DFT results

[r2SCAN+U] Mn4O5(OH)3 [P1, no. 1]: maximum local magnetic moment = 3.42 μ_B, saturation magnetization = 1.37 T, energy change from FM to the most stable non-FM ordering = 21 meV per magnetic atom
[r2SCAN+rVV10] Ni3Ga2Sb4 [P21/m, no. 11]: crystallographic density D_x = 7.94 g/cm³, cohesive energy = 3.80 eV per atom, electronic density of states at the Fermi level N(E_F) = 0.343 per eV per atom
[HSE06 with spin-orbit coupling] Cu2CdSiS4 [Pmn21, no. 31]: theoretical band gap = 2.34 eV [measured: band gap 2.45 eV (wurtz-stannite, 300 K, indirect)]
[r2SCAN] V4Fe3Si [Fmm2, no. 42], NSP calculation: volume = 12.2 Å3/atom